We ran r2SCAN on AgCd₃Zr₃F₂₀ in P6₃/m and found that its average atomic basin volume of silver from Bader analysis is 15.2 Å³, its average atomic basin volume of cadmium from Bader analysis is 14.0 Å³, its average atomic basin volume of zirconium from Bader analysis is 9.5 Å³ and its average atomic basin volume of fluorine from Bader analysis is 15.4 Å³. When SrSnSi in C2/m is calculated with r2SCAN, the free-carrier plasma frequency is 1.52 eV, the Fermi velocity vF (rms) is 4.81 ×10⁵ m/s, the electrical resistivity times electron MFP is 106 ×10⁻¹⁶ Ω m², the minimum plasma frequency is 1.01 eV, the maximum plasma frequency is 1.93 eV and the ρλ product along the best axis is 70.4 ×10⁻¹⁶ Ω m². We ran r2SCAN+rVV10 on RbCdRuCl₆ in C2 and found that its saturation magnetization is 0.045 T. We ran r2SCAN+U on LiAgNiF₄ in Imma and found that its calculated band gap Eg is 2.60 eV. When HfNb₂Al in P2₁/m is calculated with r2SCAN, the volume is 18.7 Å³ per atom. When ZrTiGe in P4/nmm is calculated with r2SCAN, the K0 is 134 GPa. We ran HSE06 on ZnNiCrO(PO4)2 in Pnma and found that its calculated smallest direct band-gap energy Eg,dir is 2.46 eV. We ran r2SCAN+rVV10 on C₂₂H₃₀N₄O₂ in P1̄ and found that its effective mass of electrons is 1.40 m_0. We ran r2SCAN on La₆Pd₁₃Zn₄ in Im3̄m and found that its formation energy per atom is -0.83 eV atom⁻¹. We ran r2SCAN on Sc2Au3 in I4/mmm and found that its ρλ figure of merit along the worst transport axis is 16.7 ×10⁻¹⁶ Ω m². We ran r2SCAN+rVV10 on InSnBr₂Cl in Imm2 and found that its principal component of the electric field gradient at the indium site is -11.2 ×10²¹ V/m², its η of the EFG at In is 0.75, its absolute value of the nuclear quadrupole coupling constant of indium is 209 MHz, its highest NQR transition frequency for In is 33.2 MHz, its principal component of the electric field gradient at the tin site is -20.6 ×10²¹ V/m² and its η of the EFG at Sn is 0.14. We ran r2SCAN+rVV10 on Rb4SnSiTe6 in P1 and found that its 4p orbital population per Rb atom (occupied states) is 6.0, its VBM-referenced center of mass of the occupied Rb 4p partial DOS is -10.77 eV, its 5s orbital population per Sn atom (occupied states) is 1.3, its VBM-referenced center of mass of the occupied Sn 5s partial DOS is -7.64 eV, its 5p orbital population per Sn atom (occupied states) is 2.3 and its 3p orbital population per Si atom (occupied states) is 2.5.